Simulation summary

## dehydrated amorphous SiO2 with strained, exposed Si sites and 1.4 free OH/nm², C atom (bonded to H and 2 C; one of 5 alike) of intact adsorbed aniline, coverage 0.69 per nm²
PBEsol ΔSCF on r²SCAN+rVV10 geometries results
remark: its lab check passed, but had no case like this; one small patch, and a learned potential made the glass; the surface is metastable, as it has a lower form
C 1s XPS binding energy referred to the vacuum level of the surface before adsorption and calibrated to a single measured peak: 290.70 eV

## ruthenium (0001) bearing a complete H adlayer in the fcc positions, C atom (in C11H24HfN3, which has no bond to the surface; bonded to H, 2 C and Hf; one of 5 alike) of reacted HfCp(NMe2)3 (turned into C11H24HfN3 (with H from the slab, with no bond to the surface)), coverage 0.99 per nm²
RPBE ΔSCF on r²SCAN+rVV10 geometries results
remark: its lab check passed, but had no case like this; other products may be lower; the hole is probably overscreened in this small cell; a charge-transfer final state, so the main line may lie higher
binding energy of the C 1s photoemission line (zero at the Fermi level, calibrated using one measured line): 285.69 eV

## uncovered (110) face of molybdenum, C atom (in C3H9Si; bonded to 3 H and Si, and to Mo of the surface; one of 2 alike) of the adsorbed product of the step SiHMe3 → SiMe3* + H*, coverage 0.89 per nm²
r²SCAN ΔSCF on r²SCAN+rVV10 geometries results
remark: its lab check passed, but had no case like this; the product may have lower forms
binding energy of the C 1s photoemission line (zero at the Fermi level, calibrated using one measured line): 283.92 eV

## hydroxylated α-Al2O3(0001) surface with 15.3 bridging OH groups per nm², C atom (bonded to 3 H and C; one of 2 alike) of intact adsorbed ZnEt2, coverage 0.73 per nm²
PBEsol ΔSCF on r²SCAN+rVV10 geometries results
remark: its lab check passed, but had no case like this
C 1s XPS binding energy referred to the vacuum level of the surface before adsorption and calibrated to a single measured peak: 288.93 eV

## hydroxylated monoclinic HfO2(001) surface (7.6 bridging OH/nm²), C atom (in C6H17HfN2O; bonded to 3 H and N; one of 2 alike) of the adsorbed product of the step O-Hf(NEtMe)3* + H2O → O-Hf(NEtMe)2(OH)* + HNEtMe (earlier: Hf(NEtMe)4 binds at O-H and loses NEtMe as HNEtMe), coverage 0.95 per nm²
HSE06 ΔSCF on r²SCAN+rVV10 geometries results
remark: its lab check passed, but had no case like this; the product may have lower forms
C 1s XPS binding energy referred to the vacuum level of the surface before adsorption and calibrated to a single measured peak: 290.30 eV

## NH2/NH-terminated a-Si3N4 (4.3 NH2 nm⁻², 4.3 NH nm⁻²), C atom (bonded to 3 H and Ga; one of 3 alike) of intact adsorbed GaMe3, coverage 0.86 per nm²
PBEsol ΔSCF on r²SCAN+rVV10 geometries results
remark: its lab check passed, but had no case like this; one small patch, and a learned potential made the glass; the surface is metastable, as it has a lower form
C 1s XPS binding energy referred to the vacuum level of the surface before adsorption and calibrated to a single measured peak: 287.36 eV

## bare Si(100), with buckled dimers (p(2×2)), C atom (in C4H10N; bonded to 3 H and C; one of 2 alike) of reacted SiH3(NEt2) (split into SiH3 (on Si) and C4H10N (on Si)), coverage 0.85 per nm²
PBEsol ΔSCF on r²SCAN+rVV10 geometries results
remark: its lab check passed, but had no case like this; other products may be lower
C 1s XPS binding energy referred to the vacuum level of the surface before adsorption and calibrated to a single measured peak: 289.57 eV

## uncovered (110) face of tungsten, C atom (in CO; bonded to O, and to 3 W of the surface) of the adsorbed product of the step Mo(CO)6 → Mo(CO)5* + CO*, coverage 0.88 per nm²
PBEsol ΔSCF on r²SCAN+rVV10 geometries results
remark: its lab check passed, but had no case like this; the product may have lower forms
binding energy of the C 1s photoemission line (zero at the Fermi level, calibrated using one measured line): 284.87 eV

## clean RuAl(110) slab, C atom (in C10H9Co2O4; bonded to C and 2 Co, and to 2 Ru of the surface) of reacted dicobalt hexacarbonyl tert-butylacetylene (split into C10H9Co2O4 (on Al and Ru), 2 × CO (on Ru) and H (on Ru)), coverage 1.00 per nm²
PBEsol ΔSCF on r²SCAN+rVV10 geometries results
remark: its lab check passed, but had no case like this; other products may be lower
binding energy of the C 1s photoemission line (zero at the Fermi level, calibrated using one measured line): 284.32 eV